Simulation summary

Task: estimate the r2SCAN meta-GGA result for an extra Mo atom in amorphous Al2O3 (Fermi level at mid-gap) (remark: not checked against measurements; a learned potential made the glass; a higher charge may be more stable).
Answer: energetically favored charge state 3 e

Task: estimate the r2SCAN meta-GGA result for an O atom (bonded to 1 In and 2 Ga; 3.49 Å from the defect) at interstitial H (charge -1; as a hydroxyl; nearest metals Ga at 2.4 Å, Zn at 2.6 Å, In at 2.8 Å, Ga at 3.1 Å and Zn at 3.3 Å) in non-crystalline InGaZnO4 (remark: such values missed their lab check; a learned potential made the glass; metals trap two of the electrons, and in HSE06 such forms are almost never as stable as charge +1; includes a lasting rearrangement of the glass).
Answer: ¹⁷O QCC (C_Q) 5.54 MHz and η (EFG) 0.20

Q: What does rev-vdW-DF2 give for Al/Ni-terminated NiAl(110) with adsorbed C2H6 (remark: this method missed its lab check on binding energies)?
A: The harmonic ΔG_ads at 200 °C, 10 Pa is 0.75 eV, the harmonic ΔG_ads at 300 °C, 10 Pa is 0.93 eV and the harmonic ΔG_ads at 400 °C, 10 Pa is 1.11 eV.

Q: What does r2SCAN meta-GGA give for an O atom (bonded to 2 Ga and 1 Zn; 3.80 Å from the defect) at an O vacancy (charge +2; the missing O was bonded to 3 Ga; nearest metals Ga at 2.2 Å, Ga at 2.2 Å, Ga at 2.8 Å, Ga at 3.3 Å and Zn at 3.4 Å) in amorphous GaZnO_x (Ga/Zn = 2/1) (remark: such values missed their lab check; a learned potential made the glass; includes a lasting rearrangement of the glass; the sign means little, as η is near 1)?
A: The ¹⁷O QCC (C_Q) is 4.44 MHz and the η (EFG) is 0.99.

Task: estimate the ωB97M-V//r²SCAN+rVV10 result for the reaction O-[C3H9Si]* + Ir(acac)3 → O-Ir(acac)2* + [C3H9Si]acac (Ir(acac)3 = tris(acetylacetonato)iridium) at a full inhibitor layer of (dimethylamino)trimethylsilane (bound by SiMe3(NMe2) + H* → SiC3H9* + C2H7N; 2.8 per nm²) on a-SiO2 (4.1 OH/nm²) (1.45 nm² supercell) (remark: not checked against measurements; from a constrained structure, not a true saddle; one patch of a glass that a learned potential made; the slab has a lower form).
Answer: energy of the transition state with respect to the separated reactants 3.64 eV

Q: What does PBEsol on r²SCAN+rVV10 geometries give for a shorted capacitor of polar (Pca21) Hf0.5Zr0.5O2 (001) between Ti-ended TiN(111) electrodes (6 cation planes thick, ordered alloy, rock-salt TiN strained to fit the film, abrupt single-domain model, polarization counted from cubic fluorite) (remark: not checked against measurements; the film is so thin that its interfaces distort its middle; the film became distorted at an interface)?
A: The out-of-plane electric field in the film (negative when opposite to the polarization) is -2.5 MV/cm.

Q: What does r²SCAN+rVV10 give for one Mn atom on free-standing graphene with a six-atom hole (one ring) whose 6 rim atoms are replaced by O (where it lands) (remark: this method missed its lab check)?
A: The atom-to-midplane distance of the sheet is 0.42 Å.

Task: estimate the RPBE//rev-vdW-DF2 result for (CH3)3CN adlayer on the Si-terminated TaSi2 (10-12) facet (surface cell area 2.04 nm²) (remark: not checked against measurements; lies above a mixture of thinner and denser layers in rev-vdW-DF2).
Answer: ΔE_f per adsorbate at θ = 3.4 nm⁻² (ref. CH4(g), NH3(g), H2(g)) 4.14 eV

Q: What does harmonic transition-state theory on RPBE//rev-vdW-DF2 give for the reaction SiH2I2* → SiH2I* + I* on Si-terminated tetragonal WSi2(112) (remark: the reactant is unbound in this method, so this means little)?
A: The log10 of the forward rate coefficient in s⁻¹ at 200 °C is 9.4, the log10 of the forward rate coefficient in s⁻¹ at 300 °C is 9.9 and the log10 of the forward rate coefficient in s⁻¹ at 400 °C is 10.3.

Q: What does ωB97M-V//ωB97X-D3(BJ) give for the unimolecular decomposition HONO⁻ → H⁻ + NO2 in vacuum (parent molecule: nitrous acid) (remark: not checked against measurements)?
A: The dissociation energy at 0 K is 2.92 eV.

Q: What does harmonic transition-state theory on optB88-vdW//rev-vdW-DF2 give for the reaction CN* → C* + N* on Si-terminated TiSi(210) (axes b < c < a) (remark: the same calculation in rev-vdW-DF2 missed its lab check on barriers)?
A: The log10 of the forward rate coefficient in s⁻¹ at 200 °C is -2.9, the log10 of the forward rate coefficient in s⁻¹ at 300 °C is -0.1 and the log10 of the forward rate coefficient in s⁻¹ at 400 °C is 1.9.

Q: What does harmonic transition-state theory on RPBE//rev-vdW-DF2 give for the surface reaction CCHCHCHCHCC_ads → CCHCHCCHCC_ads + H_ads on single-crystal Ru(10-15)?
A: The log10 of the forward rate coefficient in s⁻¹ at 200 °C is 5.1, the log10 of the forward rate coefficient in s⁻¹ at 300 °C is 6.6, the log10 of the forward rate coefficient in s⁻¹ at 400 °C is 7.7 and the log10 of the reverse rate coefficient in s⁻¹ per surface site at 300 °C, for unit coverages of the reacting species is 4.5.

Task: estimate the optB88-vdW//rev-vdW-DF2 result for Ta(CH3O)2(NH)* dissociation into Ta(CH3O)2* + NH* on the nitrogen-terminated (10-11) surface of ε-TaN (remark: this method puts whole depositions too far uphill).
Answer: surface reaction energy ΔE, each adsorbate in its own cell 0.46 eV

Q: What does ωB97M-V//ωB97X-D3(BJ) give for the unimolecular decomposition of the isolated Mo(CO)4(N2) cation to Mo(CO)3(N2) + CO⁺ (remark: not checked against measurements; far from the other functionals)?
A: The dissociation energy at 0 K is 8.04 eV.

Q: What does r²SCAN+rVV10 give for an isolated slab with 8 metal-atom layers built from bulk P21/c Hf0.5Zr0.5O2 in the (-101) orientation (Hf and Zr planes interleaved one by one, top and bottom faces each gaining 1 O as peroxide per 35 Å² cell) (remark: not checked against measurements)?
A: The ⟨d_bond⟩ in cation layer 1 from the higher-E_vac face is 2.085 Å, the ⟨d_bond⟩ in cation layer 2 from the higher-E_vac face is 2.133 Å, the ⟨d_bond⟩ in cation layer 3 from the higher-E_vac face is 2.136 Å, the ⟨d_bond⟩ in cation layer 4 from the higher-E_vac face is 2.133 Å, the ⟨d_bond⟩ in cation layer 5 from the higher-E_vac face is 2.133 Å and the ⟨d_bond⟩ in cation layer 6 from the higher-E_vac face is 2.138 Å.

Q: What does r²SCAN-D4/SMD//B3LYP-D4 with no outer waters give for the aqueous conversion of [Zn(SO3)(H2O)5] (octahedral, singlet, ligand bound by 1 O) to [Zn(SO3)(H2O)3] (square pyramidal, singlet, ligand bound by 2 O) (balanced by liquid water; ligand, in any protonation state: sulfite) (remark: not checked against measurements)?
A: The standard Gibbs energy difference (products − reactants) at 25 °C is 13.3 kJ/mol.

Task: estimate the ωB97X-D3(BJ) result for gaseous SiHF2I⁻ (doublet, anion of: difluoroiodosilane).
Answer: maximum bond angle θ(F-Si-H) 105 °, minimum F-Si-I angle 94 °, maximum bond angle θ(F-Si-I) 160 ° and ∠H–Si–I 93 °

Task: estimate the r²SCAN+rVV10 result for the band of the Al-O stretch of OH bonded to Al (mixed with the motion of the slab's own bonds; 5 modes per cell) on hydroxylated α-Al2O3(1-102), with 4.1 terminal OH and 4.1 bridging OH per nm² (1.2 nm² cell).
Answer: mean length of the bonds involved in the stretch 1.789 Å, interatomic force constant along the bond axis, from the Cartesian Hessian 13.5 eV/Å² and portion of the band attributable to the stated motion 75 %

Task: estimate the HSE06 ΔSCF on r²SCAN+rVV10 geometries result for an O atom (bonded to C) of intact adsorbed COS on clean Si(100)-p(2×2) with buckled dimers (coverage = 0.85/nm2) (remark: not checked against measurements; partly dissociated, with a bond stretched by over 18%; less sure, as electrons probably drifted into a level that the hole pulls down).
Answer: O 1s BE shift (reference: O attached to C in COS vapor) -4.18 eV

Q: What does DFT (PBEsol) give for the band of the symmetric C-H stretch of CH3 bonded to Si (3 modes per cell) at the reacting site after the step O-H* + SiMe3(NMe2) → O-SiMe3* + HNMe2 on 4H-SiC(0001), with one OH on each top Si atom (1.0 nm² cell) (remark: not checked against measurements; an idealized termination; the product may have lower forms)?
A: The per-cell infrared absorption intensity for light polarized normal to the surface is 9.2 km/mol.

Q: What does r²SCAN+rVV10 give for a lone Ag atom on a free-standing graphene membrane with a divacancy, 4 of its perimeter carbon atoms being replaced by N (remark: not checked against measurements; leaving the opening costs more)?
A: The E_b for penetration through the sheet, from the landing site is 0.20 eV and the trans-sheet penetration energy barrier measured from the deepest adsorption or binding site is 0.24 eV.

Task: estimate the transition-state theory on r²SCAN+rVV10 (no better than guessing on published processes) result for the initial uptake of trimethylgallium with no inhibitor on bare Mo(110) versus amorphous SiO2 with 4.1 OH per nm² (precursor at 10 Pa) (remark: this method missed its lab check on sticking probabilities; first steps on ideal surfaces, not a film's selectivity; one patch of a glass that a learned potential made; the slab has a lower form; this approach missed its lab check on selectivity; uptake on Mo(110) may be too high).
Answer: log10 of the uptake rate ratio of Mo(110) to SiO2 at 150 °C 0.4, log10 of the uptake rate ratio of Mo(110) to SiO2 at 250 °C 1.1 and log10 of the uptake rate ratio of Mo(110) to SiO2 at 350 °C 1.8

Q: What does r2SCAN meta-GGA give for w-AlN:Sb with Sb at 8.33% of cation sites (zero pressure, one Al44Sb4N48 SQS, single-domain state) (remark: the same calculation in r2SCAN+rVV10 missed its lab check)?
A: The piezoelectric modulus d33 is 3.0 pm/V, the piezoelectric modulus d31 is -1.6 pm/V, the piezoelectric modulus d15 is -0.9 pm/V and the d33,f (clamped film, along c) is 2.13 pm/V.

Task: estimate the RPBE//r²SCAN+rVV10 result for the removal of one surface atom as AlBr(g) on Br-adsorbed Al(111) (θ = 1.2 Br/nm², initially adsorbate-free surface) (0.83 nm² surface cell) (remark: not checked against measurements; an upper bound).
Answer: energy cost of removal at the easiest site found, with any ligands abstracted from the surface 1.92 eV